InGaZnO4 quenched into the amorphous state at 3 K ps⁻¹, O atom (bonded to 3 In; 3.68 Å from the defect) at an O vacancy (charge 0; the missing O was bonded to 1 In, 1 Ga and 1 Zn; nearest metals Ga at 1.5 Å, Zn at 1.8 Å, In at 1.8 Å, In at 3.4 Å and Zn at 3.4 Å) by r2SCAN (remark: such values missed their lab check; a learned potential made the glass) -> ¹⁷O QCC (C_Q) 4.06 MHz, asymmetry parameter η of the electric field gradient tensor 0.42
bare Rh(111) slab, B atom (bonded to 3 C, and to 3 Rh of the surface) of intact adsorbed BMe3, adsorbed at a surface density of 1.01 × 10¹⁴ per cm² by RPBE ΔSCF on r2SCAN+rVV10 geometries (remark: not checked against measurements) -> core-level B 1s binding-energy shift (relative to B bonded to 3 C in gaseous BMe3, after adding the adsorbate-free surface's work function) -2.14 eV
Au on Ta's site in amorphous Ru50Ta50, mean over sites by r2SCAN (remark: not checked against measurements; a learned potential made the glass; only 2 sites gave a value; sites were chosen for an easy hop of the host's atom) -> binding energy to a neighboring Ta vacancy (positive = attractive) 0.11 eV, energy barrier for hopping into an adjacent Ta vacancy 0.79 eV
process TaO(g) + e⁻ → Ta⁺(g) + O(g) + 2e⁻ by ωB97M-V//ωB97X-D3(BJ) (remark: not checked against measurements; an atom's spin-orbit lowering may be too small) -> thermodynamic energy threshold E_thr at 0 K 15.39 eV
Nb [No. 229], stretched along [110], otherwise unconstrained by r2SCAN (remark: the structure may change to another form before the highest stress; past the first instability in r2SCAN) -> minimum acoustic wave modulus ρv_min² (15% strain in tension) -3.8 GPa, minimum acoustic wave modulus ρv_min² (17.5% strain in tension) -6.4 GPa, minimum acoustic wave modulus ρv_min² (30% strain in tension) -2.9 GPa
amorphous HfO2 bearing 6.7 OH groups per square nanometer, surface Hf atom (bonded to 6 O, and to O of the adsorbate; 3.3 Å below the adsorbate-free surface's top heavy atom; one of 2 alike) beside intact adsorbed hexafluoroacetylacetone (enol), adsorbed at a surface density of 0.84 × 10¹⁴ per cm² by r2SCAN+rVV10 (remark: one small patch, and a learned potential made the glass; at best metastable, as a reacted form is lower; a bond of the surface opens) -> smallest bonded Hf–O distance 1.97 Å, largest bond length d(Hf–O) 2.30 Å, interatomic distance of the Hf-O bond (substrate to adsorbate) 2.39 Å
the gas-phase reaction TeF → Te + F by CCSD(T)//PBE0-D3(BJ) (remark: spin-orbit coupling is treated only roughly) -> bond-breaking enthalpy at 298 K 332.9 kJ mol⁻¹
Ge(001)-(2×1)-H surface with the in-plane lattice strained −3.0% from its unstrained value, reaction H* + H* → H2(g) (recombinative desorption) at neighbouring atoms of two dimers in one row (Ge-H and Ge-H), cell cross-section 2.41 nm² parallel to the surface by r2SCAN+rVV10 -> ΔZPE‡ -0.07 eV, zero-point vibrational energy (ZPVE) correction to the reaction energy for forming the separated products -0.14 eV
gaseous [IrCl(PF3)2]2 by ωB97M-V//PBE0-D3(BJ) -> multiplicity of the most stable spin state 1
the gas-phase reaction HfCl3(NHEt) → HfHCl3 + HN=CHMe by PBE0-D3(BJ) (remark: not checked against measurements) -> reaction enthalpy at 298 K 228.8 kJ mol⁻¹, entropy of reaction at 298 K and 1 bar 157 J/(mol K)
Cu [Fm-3m], cleavage through a sheet of interstitial H in the (111) plane, 6.03 H per nm² or 1 per 3 primitive cells of the plane, neutral cell, cut between atomic planes 2.06 Å apart by r2SCAN -> unrelaxed W_sep at large separation 2.513 J/m^2
4H-SiC [No. 186], (N_i–N_i) defect complex, 4H polytype, charge -1, spin 1/2, about C1 symmetry, nucleus: C with 4 Si at 1.83 to 1.96 Å, 2.3 Å from the atom with the most spin by DD-PBE0 on HSE06 geometries (remark: this charge is never the stable one) -> isotropic ¹³C hyperfine coupling constant 74.4 MHz, anisotropic ¹³C HFC A_aniso (A∥ = A_iso + 2A_aniso) 11.3 MHz, ∫(ρ↑ − ρ↓) dV over the atom's Voronoi cell 0.116 electrons
hydrogenated amorphous silicon, with 10% H (modelled as H12Si108), reaction Si-H + HF → Si-F + H2 of one molecule with one Si-H bond, at one 1.5 Å bond picked as typical, with the attacked Si bonded to H at 1.50, Si at 2.35, Si at 2.36 and Si at 2.36 Å, and the leaving H to 1 Si, with the molecule beside it, before it reacts by r2SCAN+rVV10 (remark: a learned potential made the glass) -> q_Bader(attacked Si) 0.68 e, QTAIM charge of the leaving H atom -0.63 e, net atomic charge of the molecule's F from Bader analysis -0.82 e, Bader charge on the transferred H atom 0.68 e
the reaction Al(iPr-amd)(CH3)* → Al(CH3)* + iPr-amd* on Al-terminated θ-CuAl2(001), iPr-amd: N,N'-diisopropylacetamidinate by rev-vdW-DF2 (remark: this method puts whole depositions too far uphill) -> ΔrE for separately adsorbed species 0.04 eV
H-covered GaN(0001)-(2×2) surface with N adatoms, reaction H* + H* → H2(g) (recombinative desorption) at an adatom and the nearest rest atom (N-H and Ga-H), cell cross-section 1.05 nm² parallel to the surface by r2SCAN+rVV10 (remark: not checked against measurements) -> reaction energy to the separated products 3.05 eV, reaction energy to the adsorbed products, before desorption 2.87 eV, desorption energy E_des (gaseous product) 0.17 eV
aqueous half-reaction [Ir(NH3)5(H2O)]⁴⁺ + e⁻ ⇌ [Ir(NH3)5(H2O)]³⁺ by PBE0-D3(BJ)/SMD//B3LYP-D4 with 12 explicit outer waters (remark: the method's mean absolute error on like measurements is 0.19 V) -> standard reduction potential E° versus the standard hydrogen electrode 2.15 V